Calculated properties

Crystal  Symmetry  Case  Theory  Remark  Result
SrPbCr2O8  I-4m2  -  r2SCAN meta-GGA  -  K0 67 GPa
ZrTaNb  P3m1  -  DFT (PBEsol)  -  atomic volume 18.9 Å^3/atom
La3CuTiS7  P6_3  -  DFT (PBEsol)  -  K0 66 GPa
CrRuIrGa  R3m  -1% uniaxial strain along [1-100]  PET-OMat-S (machine-learned potential)  -  atomic volume 13.7 Å^3/atom
Sn2WMoS8  P3m1  -  rev-vdW-DF2  -  E_f -0.51 eV per atom
Pb2CGe  R3m  +0.75% uniaxial strain along [0001]  DFT (PBEsol)  -  atomic volume 24.8 Å^3/atom
ZrFeCo4  F-43m  -  SevenNet-0 (machine-learned potential)  without LO-TO splitting  ω_max(Γ) 330 cm-1
AgSnTlS3  Cmcm  -  HSEsol  -  strong optical absorption onset E_onset at 10 μm⁻¹ 2.097 eV; reflectance at 589 nm 34.77 %; index of refraction at 589 nm 3.810; optical constant k at λ = 589 nm 0.477; index of refraction at 193 nm 1.524; optical constant k at λ = 193 nm 1.895
CaLaPTe  R3m  -  DFT (PBEsol)  -  second-order elastic constant C13 37.62 GPa; second-order elastic constant C33 83.01 GPa; second-order elastic constant C44 40.06 GPa; Poisson's ratio (Voigt–Reuss–Hill average) 0.251; polycrystalline longitudinal elastic wave velocity vl 4.500 km/s; vt (polycrystal) 2.594 km/s
TaRuPt4  F-43m  -  r2SCAN meta-GGA  -  magnetic moment per atom 0.25 μB/atom
Pt4PdCo7  P-1  -  PET-OMat-S (machine-learned potential)  -  shear modulus (VRH average) 78.18 GPa; Young's modulus E in the Hill approximation 201.6 GPa; Poisson's ratio (Voigt–Reuss–Hill average) 0.289; polycrystalline longitudinal elastic wave velocity vl 4.368 km/s; vt (polycrystal) 2.379 km/s; elastic-constant Debye temperature TD 335.9 K
CdHgZn2Te4  Pm  -  GLLB-SC  -  me* 0.06 mₑ
B2 NiAl  Pm-3m  -  EAM (force field)  without LO-TO splitting  ω_max(Γ) 274 cm-1
NbMo2S3Te2Se  Cm  -  DFT-LDA  -  DOS within ~0.2 eV of EF 0.346 states/eV per atom
C6H2Br2N2O  P2_12_12_1  -  PET-OMat-S+D3(BJ) (machine-learned potential)  doubtful: it relaxed to a cell whose proportions differ from the given one's by over 8%; without LO-TO splitting  ω_max(Γ) 3173 cm-1
Hf3S4SeTe  P3m1  +1.6% biaxial strain in the (0001) plane  r2SCAN+D3(BJ)  -  cell length a 3.741 Å; lattice parameter c 18.17 Å; density 6.561 g/cm³; average distance from each atom to its closest neighbor 2.612 Å; shortest Te nearest-neighbour distance 2.862 Å; longest Te bond length in the first coordination shell 2.862 Å